orthorhombic RhTi₂Zr (Immm); r²SCAN; mean Bader basin volume (Zr) 16.5 Å³; mean Bader basin volume (Ti) 14.0 Å³; mean Bader basin volume (Rh) 24.8 Å³
triclinic C₂₄H₃₂I₆N₄Pb (P-1); r2SCAN+rVV10; mean Bader basin volume (N) 11.5 Å³; mean Bader basin volume (H) 5.3 Å³; mean Bader basin volume (Pb) 26.2 Å³; mean Bader basin volume (C) 10.8 Å³; mean Bader basin volume (I) 50.0 Å³
tetragonal Ti₂YGe₂ (I4/mmm); r²SCAN; mean Bader basin volume (Y) 16.3 Å³; mean Bader basin volume (Ti) 13.5 Å³; mean Bader basin volume (Ge) 26.6 Å³
monoclinic Pd₂La₆O (P2₁/c); r²SCAN; mean Bader basin volume (La) 30.0 Å³; mean Bader basin volume (Pd) 32.3 Å³; mean Bader basin volume (O) 13.7 Å³